Q: What does LAK on r2SCAN geometries give for a Ga atom (bonded to 4 O; 3.10 Å from the defect) at interstitial H (charge -1; as H on metal; nearest metals In at 1.9 Å, Zn at 1.9 Å, In at 2.3 Å, Ga at 3.1 Å and In at 3.3 Å) in amorphous InGaZnO4 of low density (4.75 g/cm³) (remark: such values missed their lab check; a learned potential made the glass; usually not the lowest form at this charge; includes a lasting rearrangement of the glass)?
A: The C_Q(⁷¹Ga) is 23.1 MHz.

Q: What does HSE06 on r2SCAN geometries give for a Ga atom (bonded to 5 O; 3.01 Å from the defect) at an O vacancy holding one H (charge -1; as H on metal; the missing O was bonded to 1 In and 3 Ga; nearest metals Ga at 1.5 Å, Ga at 2.1 Å, Ga at 2.1 Å, In at 2.3 Å and In at 3.5 Å) in amorphous In-Ga oxide (In:Ga = 1:5) (remark: such values missed their lab check; a learned potential made the glass; metals trap two of the electrons, and in HSE06 such forms are almost never as stable as charge +1)?
A: The C_Q(⁷¹Ga) is 12.0 MHz.

Q: What does HSE06 on r2SCAN geometries give for a Ga atom (bonded to 4 O; to 5 O without the defect; 3.14 Å from the defect) at an O vacancy holding two H (charge 0; as two H on metals; the missing O was bonded to 3 Ga; nearest metals Ga at 1.7 Å, Ga at 1.9 Å, Ga at 2.1 Å, Ga at 2.9 Å and Ga at 3.2 Å) in amorphous Ga₂O₃ (remark: such values missed their lab check; a learned potential made the glass)?
A: The C_Q(⁷¹Ga) is 22.1 MHz.

Q: What does HSE06 on r2SCAN geometries give for a Ga atom (bonded to 4 O; 3.89 Å from the defect) at an O vacancy holding one H (charge +1; as H on metal; the missing O was bonded to 1 In, 2 Ga and 1 Zn; nearest metals Ga at 1.8 Å, Ga at 2.1 Å, In at 2.2 Å, Zn at 2.4 Å and Zn at 3.6 Å) in amorphous In-Ga-Zn oxide (In:Ga:Zn = 1:2:1) (remark: such values missed their lab check; a learned potential made the glass; the sign means little, as η is near 1)?
A: The C_Q(⁷¹Ga) is -9.2 MHz.